Calculated properties

the aqueous conversion of [TiO(C2H6O2)(H2O)3]²⁺ (distorted octahedral, singlet, ligand bound by 2 alcohol OH, protonated at coordinated alcohol O ×2) to [Ti(C2H5O2)(OH)(H2O)3]²⁺ (octahedral, singlet, ligand bound by 1 alcohol O and 1 alcohol OH, protonated at coordinated alcohol O) (balanced by liquid water; ligand, in any protonation state: ethylene glycol) was studied in PBE0-D3(BJ)/SMD//B3LYP-D4 with no outer waters (remark: not checked against measurements), where its standard free energy change ΔG° at 25 °C equals -4.2 kJ mol⁻¹.
Within r2SCAN+rVV10, Na and Al co-doped wurtzite ZnO (25% and 25% of cation sites, respectively) (zero stress, one Zn24Na12Al12O48 SQS supercell, coherent switching path through the planar layered-hexagonal structure) is found to have a saddle-point volume per cation site of 22.61 Å³, a c/a ratio at the saddle point of 1.263 and a calculated energy band gap (at the transition state) of 1.35 eV.
Within DFT (PBEsol), the band of the C-C stretch of CH3 bonded to C (mixed with the N-C stretch of CH2 bonded to C and N; rock of CH3 bonded to C; the lower in wavenumber of 2 such; 3 modes per cell) at the reacting site after the step N-H* + Hf(NEtMe)4 → N-Hf(NEtMe)3* + HNEtMe on AlN(10-10), with one NH2 on each top Al and one H on each top N (0.9 nm² cell) (remark: the product may have lower forms) is found to have an intensity-weighted mean harmonic frequency of 868 cm-1.
Within DFT (r2SCAN), an O atom (bonded to 1 In and 2 Ga; 3.28 Å from the defect) at an O vacancy with one H 2.3 Å away (charge +1; as H on metal; the missing O was bonded to 1 In, 1 Ga and 1 Zn; the metals nearest to the vacant site are In at 2.1 Å, Zn at 2.4 Å, Ga at 3.3 Å, In at 3.5 Å and Zn at 3.7 Å) in low-density amorphous InGaZnO4 (5.24 g/cm³) (remark: such values missed their lab check; a learned potential made the glass; includes a lasting rearrangement of the glass) is found to have a ¹⁷O quadrupolar coupling constant C_Q of 6.05 MHz and an EFG tensor asymmetry of 0.28.
A C atom (bonded to 3 H and N; one of 2 alike) of intact adsorbed SiMe3(NMe2) on clean (10-10) surface of GaN (coverage 1.01 × 10¹⁴ cm⁻²) was studied in HSE06 ΔSCF on r2SCAN+rVV10 geometries (remark: not checked against measurements; at best metastable, as a reacted form is lower), where its C 1s CLS (reference: C bonded to 3 H and 1 N in gaseous TMSDMA) equals -0.19 eV.
The reaction 1/2 I2(g) → I(surface) on Ru(10-10) + 8.7 I/nm² (adsorbed on the bare surface) (lateral cell area of 0.92 nm²) was studied in r2SCAN+rVV10 (remark: this method missed its lab check; its electronic state is in doubt; r2SCAN+rVV10's magnetism here may be an artefact), where its integral reaction energy at this coverage, averaged from zero coverage equals -2.11 eV and its mean differential reaction energy over the coverage step from 6.5 per nm² to this coverage equals -0.91 eV.
The In_{Si}-S_{Si} associate in diamond cubic silicon (spin magnetic moments of 0 and 1 μB in charge states +1 and 0, respectively) was studied in HSE06 + one-dimensional multiphonon theory (remark: from an extrapolated curve; other routes probably dominate; such values missed their lab check badly, and real capture can be far faster), where its direct MPE electron capture cross section at 300 K (initial charge +1) equals 5.9e-15 cm², its direct MPE electron capture cross section at 150 K (initial charge +1) equals 2e-15 cm², its direct MPE electron capture cross section at 450 K (initial charge +1) equals 1e-14 cm², its direct multiphonon rate coefficient for electron capture at T = 300 K into the defect with initial charge q = +1 equals 1.2e-07 cm³/s and its activation energy of the electron capture cross-section near 300 K, charge state +1 equals 0.04 eV.
Within r2SCAN+rVV10, the band of the Si-O stretch of O bonded to Si and two Zr (mixed with the skeletal bend at Si bonded to three C and O; one mode per cell) at the reacting site after the step SiMe3(NMe2) → SiMe3* + NMe2* on clean monoclinic ZrO2(-111) surface (lateral cell size 1.3 nm²) (remark: not checked against measurements; the product may have lower forms) is found to have an IR intensity per cell with the field normal to the surface of 190 km/mol.
Within PBEsol on HSE06 geometries, the Zr_{Hf}-V_{O} associate in hafnia (HfO2) [Pca21] (charge -1, spin 1/2, on the O site with 4 Hf at a mean 2.18 Å, about C1 symmetry, nucleus: Zr with 6 O at 2.10 to 2.42 Å, part of the defect and with the most spin) (remark: hardly checked against measurements for such a metal; much of the isotropic part may be the PAW potential's error; the isotropic part is numerically unsure by about 3 MHz; the electron may be partly the host's own; the orbital term is left out, and may be large; the isotropic part lacks core polarization) is found to have an a_iso(⁹¹Zr) of 34.0 MHz.
a metal-ferroelectric-metal stack of (111)-oriented Pca2_1 Hf0.5Zr0.5O2 and Pt(111) electrodes at zero bias (6 cation planes thick, ordered alloy, fcc Pt strained to fit the film, abrupt single-domain model, polarization counted from cubic fluorite, with 1/2 O added for each outermost cation at its top interface) was studied in PBEsol on r2SCAN+rVV10 geometries (remark: not checked against measurements; an electrode reconstructed), where its interface-averaged electron Schottky barrier in the up-polarized state minus that in the down-polarized state equals 0.28 eV and its energy of the up-polarized state relative to the down-polarized state equals -0.57 J/m2.
InAlP2 (P-4m2) with 6.25% of the P sites occupied by Se (1.4×10²¹ cm⁻³) (ordered alloy phase, periodic dopants in the neutral charge state, undoped r2SCAN lattice vectors, spin-orbit effects omitted) was studied in LAK on r2SCAN geometries (remark: not checked against measurements; the sampled k-points may miss some valleys), where its EF − EC (undoped host with the same number of electrons in jellium) equals 0.355 eV.
Within r2SCAN+rVV10, the reaction O-TaCl4* + AlEt3 → O-TaEtCl3* + AlEt2Cl (ligand swap with a co-reactant; following O-H* + TaCl5 → O-TaCl4* + HCl; the grafted Ta is bonded to one O and one OH of the surface) on silanol-terminated SiO2(101) in the α-cristobalite structure, αOH = 4.9 OH/nm² (single silanols only) (1.63 nm² slab cell) is found to have a Bader charge of the reacting Ta atom at the transition state of 2.67 e, a Bader charge of the reacting Cl atom at the transition state of -0.75 e, a Bader charge of the reacting Al atom at the transition state of 2.36 e and a Bader charge of the reacting C atom at the transition state of -0.58 e.
Within LAK ΔSCF on r2SCAN geometries, an added Ti atom (bonded to 4 O at 1.85 to 2.02 Å and 1 N at 2.05 Å; 2.1 Å into the amorphous SiO2 from the electrode's outer plane) at Ti on Si's site (2.1 Å into the amorphous SiO2 from the electrode's outer plane) in a stack of a-SiO2 between two TiN(001) contacts (1.7 extra O/nm²) (remark: atoms' shifts narrowly missed their lab check; one small model of the interface; a final state screened by an electron from the metal, up to 1 eV under the poorly screened one) is found to have a Ti 2p3/2 core-electron binding energy (CEBE) from the Fermi level, with one-line calibration to experiment of 455.91 eV and an EB(Ti 2p) − mean EB(Ti 2p, defect-free electrode interior) of 0.94 eV.
Within DFT (r2SCAN), Na and B co-doped wurtzite ZnO (16.7% and 16.7% of cation sites, respectively) (σ = 0, single SQS configuration, Zn32Na8B8O48) (remark: the same calculation in r2SCAN+rVV10 missed its lab check) is found to have an ε∞ (E ⊥ c) of 3.60 and an optical dielectric constant along the c-axis of 3.69.
The reaction InCl3(g) → InCl2* + Cl* (dissociative adsorption; InCl2 goes to the Ge rest atom and Cl to the Ge adatom) at an adatom and the nearest rest atom (bare Ge and bare Ge) on clean (111) surface of germanium in its 2×2 adatom reconstruction (1.66 nm² slab cell) was studied in r2SCAN+rVV10, where its zero-point correction to E_ads before reaction equals 0.02 eV and its ZPE correction to the reaction energy, separated reactants → product equals 0.03 eV.
interstitial N at the metastable form of the coincidence interface of Si-terminated NiSi2(111) with N-terminated TiN(111) (Γ = 1/0.88 atoms/nm², 7:12 interface supercell, twisted by 10.9°, TiN lattice strained -2.8% and -2.8%) was studied in RPBE (remark: the same calculation in r2SCAN missed its lab check; an idealized interface, with no sites tried inside the TiN; the clean interface may be only metastable; the fracture surfaces are metastable; the conductor would break within itself first), where its Rice-Wang change in work of separation per solute atom, solute on the NiSi2 fracture surface (negative if embrittling) equals -0.43 eV.
Within PBEsol ΔSCF on HSE06+D3(BJ) geometries, a Hf atom (bonded to 5 O at 1.97 to 2.25 Å and 1 F at 2.07 Å; bonded to the added F; 2.2 Å into the amorphous HfO2 from the interface) at an O vacancy with added F (charge +1; 1.0 Å into the amorphous HfO2 from the interface) in a stack of a-HfO2/ML-MoS2 (remark: atoms' shifts narrowly missed their lab check; one small model of the interface; the frozen core made Hf's shifts 21% too large in test molecules) is found to have a ΔBE (Hf 4f, same atom, with defect minus without) of 0.74 eV, an initial-state contribution to the Hf 4f core-level shift relative to the same atom without the defect of 0.67 eV and a screening part of the defect-induced Hf 4f core-level shift (same atom, with vs. without the defect) of 0.07 eV.
Within TASK on r2SCAN geometries, In2O3 in the Ia-3 structure with 2.08% substitution of O by S (9.5×10²⁰ cm⁻³) (periodically doped with neutral impurities, r2SCAN cell parameters from before doping, excluding SOC) (remark: the same calculation in HSE06 missed its lab check; other states lie between the host-like edges) is found to have a calculated doped-minus-undoped band gap difference using the host-like band edges of 0.067 eV.
Within r2SCAN+rVV10, the band of the antisymmetric N-H stretch of weakly hydrogen-bonded NH2 bonded to Si (one mode per cell) at the reacting site after the step N-H* + N-Hf(NH2)3* → (N)2Hf(NH2)2* + NH3 (earlier: HfCl4 binds at N-H and loses Cl as HCl, then NH3 replaces the grafted group's Cl with NH2, releasing HCl (three times)) on β-Si3N4(0001) with surface densities of 6.0 nm⁻² for NH2 and 6.0 nm⁻² for NH (lateral cell size 1.5 nm²) (remark: such values missed their lab check in r2SCAN+rVV10; the product may have lower forms) is found to have a harmonic vibrational wavenumber ν̃ of 3615 cm-1 and a harmonic frequency with H replaced by D of 2667 cm-1.
The etch step (*AsH)(*F)GaF2 → the surface without it + GaF3(g) (GaF3 leaving; once the site has reacted with 3 HF) on bare GaAs(110) slab (periodic slab with a lateral area of 1.35 nm²) was studied in rev-vdW-DF2//r2SCAN+rVV10 (remark: not checked against measurements; it's only for a move to another site), where its ΔE to the adsorbed products, before desorption equals 0.02 eV.
Within r2SCAN+rVV10, perovskite BaTiO3 with 1 Zn substituting for Ti and 1 O vacancy per 8 formula units (lowest-energy configuration found, relaxed to zero stress, space group Cm) (remark: not checked against measurements) is found to have an O-projected weight of the valence band edge of 0.79, a Zn-projected weight of the valence band edge of 0.15, a Ti-projected weight of the valence band edge of 0.06, a fraction of Ti character at the bottom of the conduction band of 0.92 and a fraction of O character at the bottom of the conduction band of 0.07.
the elementary step CH3OH* → CH3* + OH* on the Mo(110) surface precovered by acetylacetonate (2.3 per nm²) (1.75 nm² cell, acac: acetylacetonate) was studied in harmonic transition-state theory on r2SCAN+rVV10//rev-vdW-DF2 (remark: the same calculation in rev-vdW-DF2 missed its lab check on clean surfaces' barriers; the layer has a lower arrangement that the search missed; the barrier may be too low, as DFT didn't follow the whole path), where its log10 of the forward rate coefficient in s⁻¹ at 200 °C equals 3.3, its log10 of the forward rate coefficient in s⁻¹ at 300 °C equals 5.3, its log10 of the forward rate coefficient in s⁻¹ at 400 °C equals 6.6 and its log10(sr) at 300 °C, with sr the reactive sticking coefficient without blocking by the layer equals -2.6.
Within rev-vdW-DF2, the reaction Ni(iPr-amd)2* → Ni(iPr-amd)* + iPr-amd* on Ni/Si-terminated NiSi(111) precovered with 0.6 iPr-amd per nm² (1.54 nm² cell, iPr-amd: N,N'-diisopropylacetamidinate) (remark: this method missed its lab check on clean surfaces' barriers; the surface itself rearranges; the layer rearranges into a higher form than its reference, and a lower one may exist; DFT didn't follow the whole path) is found to have an activation barrier relative to the adsorbed reactant of 1.19 eV and an apparent activation barrier, referenced to the gas-phase reactant of -1.32 eV.
Cleavage through a sheet of interstitial B in the (111) plane of Rh [Fm-3m] (4.0 B per nm² or 1 per 4 primitive cells of the plane, neutral cell, cut between atomic planes 2.19 Å apart) was studied in DFT (r2SCAN) (remark: r2SCAN probably overstates the clean faces' magnetism), where its cohesive stress at a rigid separation of 0.25 Å equals 26.9 GPa, its cohesive stress at a rigid separation of 0.45 Å equals 33.2 GPa, its cohesive stress at a rigid separation of 0.53 Å equals 33.6 GPa, its cohesive stress at a rigid separation of 0.65 Å equals 32.8 GPa, its cohesive stress at a rigid separation of 0.9 Å equals 28.1 GPa and its cohesive stress at a rigid separation of 1.4 Å equals 16.0 GPa.
Within a mean-field microkinetic model on RPBE//rev-vdW-DF2 (worse than guessing on published processes), thermal ALD of CoAl on Al/Co-terminated CoAl(110) from Co(Me-amd)2, then AlH3(N(CH3)3) (doses: 10 Pa for 2 s then 100 Pa for 10 s, with 5 s purges, Me-amd: N,N'-dimethylacetamidinate) (remark: this model missed its lab check; the model has no sink for the precursor's carbon, so any that stays limits growth; the cycles deposit an excess of the co-reactant's metal, with solid AlN favoured; the co-reactant alone keeps depositing its own metal; not yet steady) is found to have a net Co atom uptake per ALD cycle at 100 °C of 0.051 atoms/nm².
Within DD-r2SCAN, the Zr_{Ga}-V_{Ga} associate in β-gallium(III) oxide (4-fold O-coordinated Ga site (mean distance 1.84 Å) and 4-fold O-coordinated Ga site (mean distance 1.84 Å), total magnetic moment 1 μB for q = -1 and 0 μB for q = -2, metastable configuration for q = -1) (remark: it has rearranged away from the named sites; one charge is never the lowest (negative U)) is found to have a (1-/2-) thermodynamic transition level above the valence band edge of 2.29 eV and a (1-/2-) thermodynamic transition level below the conduction band edge of 3.25 eV.
An O atom (bonded to 2 Ga and 1 Zn; to 1 Ga and 2 Zn without the defect; 2.79 Å from the defect) at interstitial H (charge -1; as H on metal; nearest metals Ga at 1.5 Å, Ga at 2.6 Å, Zn at 2.9 Å, Zn at 3.0 Å and Ga at 3.1 Å) in amorphous Ga-Zn mixed oxide with a molar Ga-to-Zn ratio of 1:2 was studied in LAK on r2SCAN geometries (remark: such values missed their lab check; a learned potential made the glass; usually not the lowest form at this charge; includes a lasting rearrangement of the glass), where its ¹⁷O quadrupolar coupling constant C_Q equals 4.50 MHz.
Within DFT (r2SCAN), the point defect Bi_{Au} in purple plague (AuAl2) [Fm-3m] is found to have a net Bader charge of bismuth of -1.88 e, a magnetic moment on the Bi atom of 0 μB, a relaxation volume of 17.1 Å³ and a closest Bi-Al contact of 2.89 Å.
Nb adatom at a close-packed Ta(110) step was studied in r2SCAN+rVV10 (remark: this method missed its lab check on metal adatoms; the program warned about an electronic state; the slab's magnetism may be an artefact), where its step-foot adsorption energy, E_ads = E(slab+atom) − E(slab) − E(atom) equals -6.819 eV.
Within HSE06 on r2SCAN geometries, an In atom (bonded to 6 O; 3.63 Å from the defect) at an O vacancy (charge +2; the missing O was bonded to 2 In and 1 Ga; nearest metals In at 2.1 Å, In at 2.4 Å, Ga at 2.8 Å, Ga at 3.1 Å and Zn at 3.3 Å) in amorphous In-Ga-Zn-O (In:Ga:Zn = 2:3:1) (remark: such values missed their lab check, which had only other elements; a learned potential made the glass; includes a lasting rearrangement of the glass) is found to have a ¹¹⁵In quadrupole coupling C_Q (eQV_zz/h) of 332 MHz.
Within LAK on r2SCAN geometries, an In atom (neighbours O at 2.09, 2.11, 2.16, 2.20 and 2.21 Å; nearest metal In at 3.03 Å; 6.34 Å from the defect) at an O vacancy with one H 3.1 Å away (charge 0; as H on metal; the missing O was bonded to 2 Ga and 1 Zn; the metals nearest to the vacant site are In at 1.9 Å, Zn at 2.2 Å, Ga at 2.7 Å, In at 3.0 Å and Ga at 3.1 Å) in amorphous In-Ga-Zn-O (In:Ga:Zn = 1:1:2) (remark: a learned potential made the glass; it may ionize in a larger cell; this form is never the stable one in HSE06) is found to have a s-channel spin population in the atom's projector augmented-wave sphere of 0.002 electrons, a spin-up minus spin-down p occupancy of the atom's PAW sphere of 0.000 electrons and a d spin density integrated over the atom's PAW sphere of 0.000 electrons.
The point defect Os_{Al} in alpha-aluminum oxide (charge +1, spin 1, about C1 symmetry, nucleus: O with 3 Al at 1.85 to 2.00 Å and 1 Os at 1.99 Å, 1.99 Å from the atom with the most spin) was studied in r2SCAN on HSE06 geometries (remark: not fully relaxed; in a test radical the isotropic part was over 25% off the all-electron value), where its isotropic ¹⁷O hyperfine constant A_iso equals -5.23 MHz and its anisotropic part b of the ¹⁷O hyperfine interaction (A∥ = a_iso + 2b) equals -4.91 MHz.